{"formula": "orthorhombic AuYOS", "sg": "#17", "xc": "r²SCAN", "average Y Bader charge [e]": 2.17, "average Au Bader charge [e]": 0.04, "average O Bader charge [e]": -1.43, "average S Bader charge [e]": -0.77}
{"formula": "cubic TaSr₆O₈", "sg": "#225", "xc": "r²SCAN", "average Sr Bader charge [e]": 1.54, "average Ta Bader charge [e]": 2.95, "average O Bader charge [e]": -1.50}
{"formula": "rhombohedral GaNiS₂", "sg": "#160", "xc": "r²SCAN", "average Ni Bader charge [e]": 0.47, "average Ga Bader charge [e]": 1.20, "average S Bader charge [e]": -0.83}
{"formula": "cubic Al₃Ho", "sg": "#221", "xc": "r²SCAN", "average Ho Bader charge [e]": 1.09, "average Al Bader charge [e]": -0.36}
{"formula": "tetragonal VNb₂B₂", "sg": "#127", "xc": "r²SCAN", "average Nb Bader charge [e]": 1.02, "average V Bader charge [e]": 0.67, "average B Bader charge [e]": -1.36}
{"formula": "tetragonal RhNiZrSi₂", "sg": "#119", "xc": "r²SCAN", "average Zr Bader charge [e]": 1.68, "average Ni Bader charge [e]": -0.34, "average Rh Bader charge [e]": -1.33, "average Si Bader charge [e]": 0.00}
{"formula": "Sr2MgAg2Zn", "sg": "Ibam", "xc": "r²SCAN", "average Sr Bader charge [e]": 1.29, "average Mg Bader charge [e]": 1.27, "average Ag Bader charge [e]": -1.81, "average Zn Bader charge [e]": -0.23}
{"formula": "D019 SnFe₃", "xc": "r²SCAN", "average Fe Bader charge [e]": 0.06, "average Sn Bader charge [e]": -0.17}
{"formula": "tetragonal Al₂ScGe", "sg": "#139", "xc": "r²SCAN", "average Sc Bader charge [e]": 1.37, "average Al Bader charge [e]": -0.08, "average Ge Bader charge [e]": -1.22}
{"formula": "Ag2Al5", "sg": "R-3m", "xc": "r²SCAN", "average Ag Bader charge [e]": -0.68, "average Al Bader charge [e]": 0.27}
{"formula": "tetragonal Co₂La₂O₇", "sg": "#82", "xc": "r2SCAN+U", "average La Bader charge [e]": 2.15, "average Co Bader charge [e]": 1.76, "average O Bader charge [e]": -1.12}
{"formula": "orthorhombic EuSeO₄", "sg": "#63", "xc": "r²SCAN", "average Eu Bader charge [e]": 1.75, "average Se Bader charge [e]": 2.92, "average O Bader charge [e]": -1.17}
{"formula": "trigonal Li₂PdI₆O₁₈", "sg": "#143", "xc": "r²SCAN", "average Li Bader charge [e]": 0.92, "average Pd Bader charge [e]": 1.59, "average I Bader charge [e]": 2.70, "average O Bader charge [e]": -1.09}
{"formula": "orthorhombic ordered Hf₀.₅Zr₀.₅O₂", "sg": "#65", "xc": "r²SCAN", "average Hf Bader charge [e]": 2.75, "average Zr Bader charge [e]": 2.71, "average O Bader charge [e]": -1.37}
{"formula": "tetragonal ZnAu₂LaGe", "sg": "#119", "xc": "r²SCAN", "average La Bader charge [e]": 1.69, "average Au Bader charge [e]": -1.05, "average Zn Bader charge [e]": 0.33, "average Ge Bader charge [e]": 0.09}
{"formula": "C13H11BrO5", "sg": "P-1", "xc": "r2SCAN+rVV10", "average C Bader charge [e]": 0.39, "average H Bader charge [e]": 0.09, "average O Bader charge [e]": -1.18, "average Br Bader charge [e]": -0.07}